First-principles data

We ran PBEsol+DMFT on PdNiGe (#129) and found that its maximum dynamically screened moment of a d shell in the paramagnetic state is 0.019 μ_B, its maximum instantaneous local moment of a d shell is 0.971 μ_B and its quasiparticle mass enhancement factor m*/m_b is 1.135. We ran PBEsol+DMFT on ordered Hf2Ni2Al0.5Ga0.5Sb (#82) and found that its maximum dynamically screened moment of a d shell in the paramagnetic state is 0.000 μ_B and its maximum instantaneous local moment of a d shell is 1.008 μ_B. When W2Mo2Ir3Pt (#35) is calculated with PBEsol+DMFT, the maximum dynamically screened moment of a d shell in the paramagnetic state is 0.047 μ_B, the maximum instantaneous local moment of a d shell is 1.751 μ_B and the quasiparticle mass enhancement factor m*/m_b is 1.041. When MgMoSe4 (#15) is calculated with PBEsol+DMFT, the maximum dynamically screened moment of a d shell in the paramagnetic state is 0.060 μ_B, the maximum instantaneous local moment of a d shell is 1.777 μ_B and the quasiparticle mass enhancement factor m*/m_b is 1.070. When Co2AlSi (#225) (under biaxial strain of +0.8% in the (110) plane) is calculated with PBEsol+DMFT, the maximum dynamically screened moment of a d shell in the paramagnetic state is 0.311 μ_B, the maximum instantaneous local moment of a d shell is 1.326 μ_B and the quasiparticle mass enhancement factor m*/m_b is 1.601. We ran PBEsol+DMFT on ordered HfTa0.5Nb0.5S2Se2 (#12) and found that its maximum dynamically screened moment of a d shell in the paramagnetic state is 0.289 μ_B, its maximum instantaneous local moment of a d shell is 1.707 μ_B and its quasiparticle mass enhancement factor m*/m_b is 1.109. When LaRh2In2B (#123) is calculated with PBEsol+DMFT, the maximum dynamically screened moment of a d shell in the paramagnetic state is 0.129 μ_B, the maximum instantaneous local moment of a d shell is 1.215 μ_B and the quasiparticle mass enhancement factor m*/m_b is 1.120. When TiPtAl2 (#123) is calculated with PBEsol+DMFT, the maximum dynamically screened moment of a d shell in the paramagnetic state is 0.174 μ_B, the maximum instantaneous local moment of a d shell is 1.639 μ_B and the quasiparticle mass enhancement factor m*/m_b is 1.142. When HfRh2Zn (#47) is calculated with PBEsol+DMFT, the maximum dynamically screened moment of a d shell in the paramagnetic state is 0.050 μ_B, the maximum instantaneous local moment of a d shell is 1.163 μ_B and the quasiparticle mass enhancement factor m*/m_b is 1.075. When Ni2In3 (P-3m1) is calculated with PBEsol+DMFT, the maximum dynamically screened moment of a d shell in the paramagnetic state is 0.039 μ_B, the maximum instantaneous local moment of a d shell is 0.953 μ_B and the quasiparticle mass enhancement factor m*/m_b is 1.212. When TiCoAl5 (#123) is calculated with PBEsol+DMFT, the maximum dynamically screened moment of a d shell in the paramagnetic state is 0.150 μ_B, the maximum instantaneous local moment of a d shell is 1.657 μ_B and the quasiparticle mass enhancement factor m*/m_b is 1.150. We ran PBEsol+DMFT on FeSnF6 (#148) and found that its maximum dynamically screened moment of a d shell in the paramagnetic state is 3.911 μ_B and its maximum instantaneous local moment of a d shell is 3.923 μ_B. We ran PBEsol+DMFT on Rh3Pt (#221) and found that its maximum dynamically screened moment of a d shell in the paramagnetic state is 0.155 μ_B, its maximum instantaneous local moment of a d shell is 1.318 μ_B and its quasiparticle mass enhancement factor m*/m_b is 1.205. We ran PBEsol+DMFT on RhAu (#70) and found that its maximum dynamically screened moment of a d shell in the paramagnetic state is 0.336 μ_B, its maximum instantaneous local moment of a d shell is 1.282 μ_B and its quasiparticle mass enhancement factor m*/m_b is 1.366. When B2 NiMn (#221) (+4.5% strain along [001], no Poisson relaxation) is calculated with PBEsol+DMFT, the maximum dynamically screened moment of a d shell in the paramagnetic state is 3.707 μ_B and the maximum instantaneous local moment of a d shell is 3.827 μ_B. We ran PBEsol+DMFT on ordered Ta0.5Nb0.5PtS3Se (#8) (under biaxial strain of -4.5% in the (001) plane) and found that its maximum dynamically screened moment of a d shell in the paramagnetic state is 0.152 μ_B, its maximum instantaneous local moment of a d shell is 1.678 μ_B and its quasiparticle mass enhancement factor m*/m_b is 1.041. We ran PBEsol+DMFT on NbCo5 (#65) and found that its maximum dynamically screened moment of a d shell in the paramagnetic state is 0.584 μ_B, its maximum instantaneous local moment of a d shell is 1.738 μ_B and its quasiparticle mass enhancement factor m*/m_b is 1.873. We ran PBEsol+DMFT on Co5PtNi2 (#139) and found that its maximum dynamically screened moment of a d shell in the paramagnetic state is 1.361 μ_B, its maximum instantaneous local moment of a d shell is 1.805 μ_B and its quasiparticle mass enhancement factor m*/m_b is 3.120. When Nb2Mo (#63) is calculated with PBEsol+DMFT, the maximum dynamically screened moment of a d shell in the paramagnetic state is 0.090 μ_B, the maximum instantaneous local moment of a d shell is 1.744 μ_B and the quasiparticle mass enhancement factor m*/m_b is 1.102. We ran PBEsol+DMFT on K3VS2Se2 (#35) and found that its maximum dynamically screened moment of a d shell in the paramagnetic state is 0.065 μ_B and its maximum instantaneous local moment of a d shell is 1.704 μ_B. When Ta2RuAl3 (#166) is calculated with PBEsol+DMFT, the maximum dynamically screened moment of a d shell in the paramagnetic state is 0.105 μ_B, the maximum instantaneous local moment of a d shell is 1.442 μ_B and the quasiparticle mass enhancement factor m*/m_b is 1.045. We ran PBEsol+DMFT on ZrPtNiCu (#47) and found that its maximum dynamically screened moment of a d shell in the paramagnetic state is 0.072 μ_B, its maximum instantaneous local moment of a d shell is 1.029 μ_B and its quasiparticle mass enhancement factor m*/m_b is 1.092. When Co3Ga2Ge (#65) ([100]–[001] shear strain: +2.4%) is calculated with PBEsol+DMFT, the maximum dynamically screened moment of a d shell in the paramagnetic state is 0.324 μ_B, the maximum instantaneous local moment of a d shell is 1.377 μ_B and the quasiparticle mass enhancement factor m*/m_b is 1.613. We ran PBEsol+DMFT on Ta2VAlN2 (#129) and found that its maximum dynamically screened moment of a d shell in the paramagnetic state is 0.214 μ_B, its maximum instantaneous local moment of a d shell is 1.814 μ_B and its quasiparticle mass enhancement factor m*/m_b is 1.120. When ZrTiZn4 (F-43m) is calculated with PBEsol+DMFT, the maximum dynamically screened moment of a d shell in the paramagnetic state is 1.119 μ_B, the maximum instantaneous local moment of a d shell is 1.972 μ_B and the quasiparticle mass enhancement factor m*/m_b is 1.678. We ran PBEsol+DMFT on Ba2VSbO6 (Fm-3m) and found that its maximum dynamically screened moment of a d shell in the paramagnetic state is 1.970 μ_B and its maximum instantaneous local moment of a d shell is 2.149 μ_B. We ran PBEsol+DMFT on PtVTe3S (P3m1) and found that its maximum dynamically screened moment of a d shell in the paramagnetic state is 2.047 μ_B and its maximum instantaneous local moment of a d shell is 2.528 μ_B. When TiAlB4 (#191) (1/1 superlattice) is calculated with PBEsol+DMFT, the maximum dynamically screened moment of a d shell in the paramagnetic state is 0.142 μ_B, the maximum instantaneous local moment of a d shell is 1.564 μ_B and the quasiparticle mass enhancement factor m*/m_b is 1.141. We ran PBEsol+DMFT on C49-TiSi2 and found that its maximum dynamically screened moment of a d shell in the paramagnetic state is 0.039 μ_B, its maximum instantaneous local moment of a d shell is 1.633 μ_B and its quasiparticle mass enhancement factor m*/m_b is 1.102. We ran PBEsol+DMFT on Mn5As (#65) and found that its maximum dynamically screened moment of a d shell in the paramagnetic state is 2.539 μ_B and its maximum instantaneous local moment of a d shell is 2.932 μ_B. When Mo2VC (#194) (fixed Ti2VC cell) is calculated with PBEsol+DMFT, the maximum dynamically screened moment of a d shell in the paramagnetic state is 0.645 μ_B, the maximum instantaneous local moment of a d shell is 2.051 μ_B and the quasiparticle mass enhancement factor m*/m_b is 1.446. When MnPtO4 (#2) is calculated with PBEsol+DMFT, the maximum dynamically screened moment of a d shell in the paramagnetic state is 2.992 μ_B and the maximum instantaneous local moment of a d shell is 3.183 μ_B.